First-principles data

TM run on ordered Sn0.5Ge0.5SSe (space group Cm, no. 8), 2D sheet, 2 layers (remark: doubtful) finished: CBM depth below vacuum = 5.27 eV
rev-vdW-DF2 run on Bi2Sb2S3Se3 (space group Pmc21), sheet, 2 layers (remark: doubtful) finished: CBM depth below vacuum = 4.65 eV
r2SCAN+D4 run on InAg2BS4 (100) surface (space group I-4, no. 82), 8.3 Å film finished: CBM depth below vacuum = 4.39 eV
r2SCAN+rVV10 run on GeO2 (010) surface (space group Pna21, no. 33), 7.2 Å film finished: CBM depth below vacuum = 5.25 eV
AM05 run on LaMgNO (100) surface (space group Pca21, no. 29), 5.7 Å film finished: CBM depth below vacuum = 0.92 eV
DFT-r2SCAN run on T-NbYO4 (101) surface, 14.0 Å film finished: CBM depth below vacuum = 1.60 eV
r2SCAN+D3(BJ) run on CuLaO3 (010) surface (space group Pbcm, no. 57), 12.6 Å film finished: CBM depth below vacuum = 3.99 eV
DFT-PBEsol run on AuAgBiSe3 (space group P21/m), (010) surface, 8.2 Å film finished: CBM depth below vacuum = 4.32 eV
DFT-PBEsol run on AuRbS2 (100) surface (space group Cmcm, no. 63), 14.2 Å film finished: CBM depth below vacuum = 3.94 eV
HSE03 run on BiSn3LiTe5, slab cut parallel to the (11-20) plane, about 9 Å thick (on the ordered crystal's own axes), with Ge for the outermost Sn finished: CBM depth below vacuum = 4.01 eV
DFT-PBEsol run on Sr2AsI, slab cut parallel to the (11-20) plane, about 9 Å thick (on the ordered crystal's own axes), with N for the outermost As finished: CBM depth below vacuum = 1.69 eV
r2SCAN+rVV10 run on Bi2NiF8, lead replacing bismuth (Pb_{Bi}) in a sheet, 1 in 6 (remark: not the ground state) finished: CBM depth below vacuum = 7.40 eV